r²SCAN+rVV10 gives a surface Ti atom (bonded to 5 O, and to O of the adsorbate; 0.7 Å below the adsorbate-free surface's top heavy atom) beside intact adsorbed MeOH on pristine anatase TiO2(101) (coverage 0.86 per nm²) a min. Ti-O bond distance of 1.82 Å, a largest bonded Ti–O distance of 2.06 Å and a r(Ti_surf–O_ads) of 2.20 Å.